First-principles data

Q: What does G0W0 from r2SCAN give for ScSnS2Br [Pnma]?
A: The calculated direct–fundamental quasiparticle gap difference (G₀W₀, electron–hole interaction neglected) is 0.00 eV.